Simulation summary

LAK gives LiCsSeO₄ (F-43m) a calculated band gap of 4.72 eV.
rSCAN gives CsTlSnF₆ (cesium thallium tin fluoride) (P312) (remark: doubtful: it includes the strain energy of another functional's geometry) a formation energy of -2.70 eV per atom.
vdW-DF-cx predicts that HfSc₂Mn₃Ge₃ (hafnium scandium manganese germanide) (Amm2) has a magnetic moment of 0.80 μB per atom.
GGA-PBEsol predicts that HfPdCu₄ intermetallic (F-43m) has a lowest optical phonon at the zone centre (negative if imaginary) of 109.2 cm⁻¹, an electron-phonon coupling constant λ of 0.152 and an electrons' mean free path at 300 K of 13.76 nm.
HSE gives YRuRhAs2 (I-4m2) a density of states within about 0.2 eV of the Fermi level of 0.300 states/eV per atom, a shear modulus (Hill average) of 77.08 GPa, a Young's modulus (Hill average) of 199.2 GPa, an elastic constant C11 of 273.5 GPa, an elastic constant C12 of 106.5 GPa and an elastic constant C13 of 107.6 GPa.
r²SCAN predicts that RbKS₅ (rubidium potassium sulfide) (Cm) has a static dielectric constant of 5.5.
r²SCAN predicts that Au₃TaTe₄ (gold tantalum telluride) (P-43m) (remark: without LO-TO splitting) has a highest zone-center phonon of 191 cm⁻¹.
PBEsol+D3(BJ) predicts that CsSrInCl₆ (cesium strontium indium chloride) (P312) has an electron effective mass of 0.81 electron masses.
HSE gives MoNAs (C2/m) a formation energy of 0.14 eV per atom.
r²SCAN gives TaNb2N3 (Imm2) a lowest optical phonon at the zone centre (negative if imaginary) of 93.52 cm⁻¹.
PET-OMat-S (machine-learned potential) predicts that Pb2FeO2F2 (I4/mmm) has a lowest optical phonon at the zone centre (negative if imaginary) of -36.07 cm⁻¹.
r2SCAN+rVV10 predicts that LaPdSi (lanthanum palladium silicide) (I4₁md) has a volume of 22.2 Å³ per atom.